DFT results

compound  system  theory  remark  result
a-SiO₂ slab with a surface OH concentration of 4.1 per nm²  reaction O-H* + SiHCl3 → O-SiCl3* + H2 (first ligand exchange), 1.45 nm² supercell  transition-state theory on rev-vdW-DF2//r²SCAN+rVV10  r2SCAN+rVV10 missed its lab check on barriers; one patch of a glass that a learned potential made  log10 of the rate constant (s⁻¹) for reaction from the adsorbed state at 300 °C 1.1; log10 of the rate constant (s⁻¹) for reaction from the adsorbed state at 400 °C 2.6
clean Si(111)-2×2 with adatoms  reaction SiH2Cl2(g) → SiH2Cl* + Cl* (dissociative adsorption; SiH2Cl goes to the Si rest atom and Cl to the Si adatom) at an adatom and the nearest rest atom (bare Si and bare Si), 1.54 nm² cell  transition-state theory on rev-vdW-DF2//r²SCAN+rVV10  r2SCAN+rVV10 missed its lab check on barriers  log10 of the rate constant in s⁻¹ from the adsorbed state at 800 °C 10.4; log10 of the rate constant in s⁻¹ from the adsorbed state at 1000 °C 10.6
otherwise H-covered Si(001) with a (2×1) reconstruction  reaction SiH3CH3(g) → SiH2CH3* + H* (dissociative adsorption; SiH2CH3 goes to the Ge atom and H to the Si atom) at the two atoms of one dimer (bare Si and bare Ge), 2.36 nm² surface cell  transition-state theory on HSE06-D3(BJ)//r²SCAN+rVV10  r2SCAN+rVV10 missed its lab check on barriers  log10 of the rate constant in s⁻¹ from the adsorbed state at 800 °C 10.3; log10 of the rate constant in s⁻¹ from the adsorbed state at 1000 °C 10.5